{"compound": "α-cristobalite SiO2(101) with a single-silanol density of 4.9 nm⁻²", "system": "band of the Si-O stretch of OH bonded to Si (mixed with the motion of the slab's own bonds; the lower in wavenumber of 2 such; one mode per cell) at the reacting site after the step O-H* + Mo(NtBu)2(NMe2)2 → O-Mo(NtBu)2(NMe2)* + HNMe2, cell area 1.6 nm²", "method": "rev-vdW-DF2", "remark": "such values missed their lab check in r2SCAN+rVV10; the product may have lower forms", "harmonic frequency [1/cm]": 876}
{"compound": "In-Ga-Zn oxide (amorphous, 2:1:1 metal atomic ratio)", "system": "Zn atom (bonded to 4 O; 3.72 Å from the defect) at an O vacancy (charge 0; the missing O was bonded to 3 In and 1 Zn; nearest metals Zn at 1.7 Å, In at 1.8 Å, In at 2.2 Å, In at 2.6 Å and Zn at 3.5 Å)", "method": "LAK on r2SCAN geometries", "remark": "such values missed their lab check; a learned potential made the glass", "⁶⁷Zn C_Q [MHz]": -6.5}
{"compound": "oxygen vacancy near the interface of germanium (001) with GeO2", "system": "0.6 Å into the amorphous GeO2 from interface 1, total charge 0, reaction: Ge-Ge + H2O → Ge-OH + H-Ge", "method": "HSE06", "remark": "one path at one site in one model; an end point may not be fully relaxed; may include a change elsewhere in the stack; not checked against measurements", "activation energy of the forward reaction [eV]": 0.43, "reverse reaction barrier [eV]": 0.98, "ΔE_rxn [eV]": -0.54}
{"compound": "gas-phase dissociative ionization e⁻ + Ti(NMe2)(OH) → Ti(OH)⁺ + NMe2 + 2 e⁻", "method": "PBE0-D3(BJ)//ωB97X-D3(BJ)", "remark": "not checked against measurements; an electronic state is unsure", "thermochemical threshold Eth(0 K) [eV]": 9.93}